Simulation summary

According to MACE-MPA-0 (machine-learned potential), NbSi2C3 in P3m1 has a formation energy of -0.04 eV/atom.
At the DFT (r2SCAN) level, Ni3In3Sn2 in Pm shows a density of 8.329 g/cm³, a mean distance to the nearest neighbour of 2.613 Å, a lattice constant a of 6.525 Å, a lattice constant b of 3.534 Å, a lattice constant c of 6.624 Å and a β of the conventional cell of 98.44 °.